## TaMo3S6Te2 (space group P-6m2)
PBE+D3(BJ) results
heat of formation: -0.82 eV/atom

## double perovskite Sr$_{2}$ZnWO$_{6}$ (space group P2$_{1}$/c, monoclinic), +1.5% uniaxial strain along [010], other dimensions held
PET-MAD-S 1.6 (machine-learned potential) results
elastic strain energy: 1.861 meV atom⁻¹
longitudinal stress in uniaxial tension (+) or compression (−): 3.135 GPa

## BaCdOS (space group R3m)
HSE06@PBE results
computed lowest direct bandgap: 2.679 eV

## Mg4Zn3O7 (space group C2/m), C2/m order with 43% unlike pairs
PBE+D3 results
remark: doubtful: it includes the strain energy of another functional's geometry
energy relative to the Cm ordering: 1.544 meV atom⁻¹